{"compound": "CdTe(001)–Cd interface", "measured": "Cd on CdTe: Schottky barrier for holes = 1.18 eV", "method": "r2SCAN with HSE06 band edges", "remark": "this method failed a lab check: a barrier's change between two contacts on one III–V crystal; this method failed a lab check: a barrier's change between two nitrides or other such compounds on Si or Ge", "electron barrier [eV]": 0.18, "hole barrier [eV]": 1.06}